Simulation summary

ilmenite-type MnNiO3, (0001) face, 9.1 Å film; DFT-PBE (remark: not the ground state; doubtful); valence band maximum below the vacuum level: 5.1 eV